SnBi3 [R-3m] was studied in r²SCAN+rVV10, where its width of hyperbolic range equals 0.00 eV and its mean interband ε2 from 800 to 2500 nm equals 73.